DFT results

[hybrid DFT (HSE06)] an O vacancy with 2 N in place of 2 O beside it near the interface of amorphous SiO2 on amorphous InGaZnO4, 1.6 Å into the amorphous SiO2 from interface 1 (remark: one site in one model; a lower electronic state wasn't relaxed; includes a wider rearrangement of the stack; an unsure charge correction; not checked against measurements): passivation energy E_pass with N2 and O2 molecules as atom reservoirs, negative for exothermic, at mid-gap E_F of amorphous InGaZnO4 = 8.26 eV